At the DFT-PBE level, CuBi2O6 [P42/mnm] shows a volume of 13 Å³ per atom.
At the PET-OMat-S (machine-learned potential) level, Ag5In3Sb4 [Pmm2] shows a volume of 25 Å³ per atom.